We ran PET-MAD-S 1.6 (machine-learned potential) on AlGaPSb (R3m) and found that its stiffness matrix element C44 is 27.97 GPa.

When TiMoW2Fe8 (P3m1) is calculated with PET-OMat-S (machine-learned potential), the stiffness matrix element C44 is 80.52 GPa, the highest phonon frequency at q = 0 for the cell used in the calculation is 372.4 cm⁻¹ and the ΔH$_{mix}$ relative to TiMo$_3$Fe$_8$ (P3m1) and TiW$_3$Fe$_8$ (P3m1) is -1.882 meV per atom.

When NiAgAl2 (R3m) is calculated with MACE-MPA-0 (machine-learned potential), the stiffness matrix element C44 is 35.41 GPa, the ν$_{VRH}$ is 0.350, the longitudinal wave speed c$_L$ in a polycrystal is 4.947 km s⁻¹, the S-wave velocity of the polycrystalline material is 2.374 km s⁻¹ and the θ$_D$ from the mean sound velocity is 321.9 K.

We ran PET-OMAD-S (machine-learned potential) on Zn$_6$Te$_3$S$_2$Se (P-4m2) and found that its stiffness matrix element C44 is 34.28 GPa, its highest phonon frequency at q = 0 for the cell used in the calculation is 289.6 cm⁻¹ and its ΔH$_{mix}$ relative to Zn$_6$S$_5$Se (P-4m2) and Zn$_6$Te$_5$Se (P-4m2) is 40.69 meV per atom.

We ran PET-OMat-S (machine-learned potential) on HfTaNbC3 (I4mm) and found that its stiffness matrix element C44 is 149.3 GPa, its ν$_{VRH}$ is 0.233, its longitudinal wave speed c$_L$ in a polycrystal is 6.659 km s⁻¹, its S-wave velocity of the polycrystalline material is 3.928 km s⁻¹ and its θ$_D$ from the mean sound velocity is 571.0 K.

When MnFePtNi (R3m) is calculated with MACE-MPA-0 (machine-learned potential) (remark: not the ground state), the stiffness matrix element C44 is 59.44 GPa, the ν$_{VRH}$ is 0.300, the longitudinal wave speed c$_L$ in a polycrystal is 4.274 km s⁻¹, the S-wave velocity of the polycrystalline material is 2.284 km s⁻¹ and the θ$_D$ from the mean sound velocity is 323.6 K.

When CoFeTi$_2$ (P4/mmm) is calculated with SevenNet-l3i5 (machine-learned potential), the stiffness matrix element C44 is 34.26 GPa and the ν$_{VRH}$ is 0.390.

We ran DFT (PBEsol) on ZnIrHfCa (F-43m) and found that its stiffness matrix element C44 is 35.97 GPa, its ν$_{VRH}$ is 0.366, its longitudinal wave speed c$_L$ in a polycrystal is 3.921 km s⁻¹, its S-wave velocity of the polycrystalline material is 1.802 km s⁻¹ and its θ$_D$ from the mean sound velocity is 229.4 K.

When Se (P3$_1$21) is calculated with PBE+D3(BJ), the stiffness matrix element C44 is 36.22 GPa and the ν$_{VRH}$ is 0.224. When Se (P3121) is measured, the C44 is 14.9 GPa (hexagonal, single crystal, 300 K) and the Poisson's ratio is 0.27.

When TiHfH$_4$ (R-3m) is calculated with PET-MAD-S 1.6 (machine-learned potential), the stiffness matrix element C44 is 24.23 GPa.

We ran DFT (PBE) on MnCdSe$_2$ (R3m) and found that its stiffness matrix element C44 is 12.57 GPa and its highest spin moment of any atom is 4.335 μ_B.

When Al5P3As2 (R3m) is calculated with PET-OMAD-S+D3(BJ) (machine-learned potential), the stiffness matrix element C44 is 34.16 GPa, the ν$_{VRH}$ is 0.291, the calculated Vickers hardness (empirical relation) is 5.940 GPa, the longitudinal wave speed c$_L$ in a polycrystal is 6.660 km s⁻¹, the S-wave velocity of the polycrystalline material is 3.616 km s⁻¹ and the θ$_D$ from the mean sound velocity is 436.4 K.

We ran PET-OMAD-S (machine-learned potential) on Cd4Hg4Te3SSe4 (R3m) and found that its stiffness matrix element C44 is 10.67 GPa, its highest phonon frequency at q = 0 for the cell used in the calculation is 246.3 cm⁻¹ and its ΔH$_{mix}$ relative to CdHgSSe (R3m) and CdHgTeSe (R3m) is 5.902 meV per atom.

When Pb$_3$CaI$_8$ (P-3m1) is calculated with PBE+D3(BJ), the stiffness matrix element C44 is 6.69 GPa, the highest phonon frequency at q = 0 for the cell used in the calculation is 173.7 cm⁻¹, the ΔH$_{mix}$ relative to PbI$_2$ (P-3m1) and CaI$_2$ (P-3m1) is 0.078 meV per atom and the ν$_{VRH}$ is 0.281.

We ran SevenNet-0 (machine-learned potential) on PbAs$_2$O$_6$ (P-31m) and found that its stiffness matrix element C44 is 36.36 GPa, its ν$_{VRH}$ is 0.298, its longitudinal wave speed c$_L$ in a polycrystal is 5.178 km s⁻¹, its S-wave velocity of the polycrystalline material is 2.776 km s⁻¹ and its θ$_D$ from the mean sound velocity is 389.8 K.

When Nb$_3$C$_2$ (P4/mbm) is calculated with PET-OMAD-S (machine-learned potential), the stiffness matrix element C44 is 121.0 GPa, the highest phonon frequency at q = 0 for the cell used in the calculation is 557.5 cm⁻¹, the ν$_{VRH}$ is 0.288, the longitudinal wave speed c$_L$ in a polycrystal is 7.176 km s⁻¹, the S-wave velocity of the polycrystalline material is 3.913 km s⁻¹ and the θ$_D$ from the mean sound velocity is 570.7 K.